DFT results

Hf3TaMn4 in P4/mmm / DFT (PBEsol) (remark: doubtful) / largest spin moment on one atom 0.650 μB
Ga4As3N in #221 / DFT-LDA (remark: doubtful) / density of states within about 0.2 eV of the Fermi level 0.475 states/eV per atom
CrNi5 in #123 / r2SCAN meta-GGA (remark: doubtful) / volume 11 Å³/atom
Co2AuCuN in #123 / WC (remark: not the ground state) / net magnetic moment 0.0 μB/atom
Nb2Ti3Mo4 in #164 / TM / density of states within about 0.2 eV of the Fermi level 1.087 states/eV per atom
ordered Sn2.5Si1.5Pb in #44, +1% biaxial strain in the (001) plane / DFT (PBEsol) / volume 31 Å³/atom
NpS (neptunium monosulfide) in #225 / OFR2 / volume 21 Å³/atom
Y3PtAg2 in #123 / HSE06 hybrid DFT (remark: doubtful: it includes the strain energy of another functional's geometry) / formation energy -0.7 eV/atom